Simulation summary

Compound & Space group & Case & Theory & Result \\
\hline
SrAg2PbCl6 & R-3 & at 4.5 GPa & evGW0@r²SCAN & calculated direct band gap 5.436 eV \\
monoclinic AuCu$_{3}$O$_{2}$ & P2 & - & HISS & calculated direct band gap 2.521 eV; harmonic mean of the directional hole effective masses 0.458 m₀ \\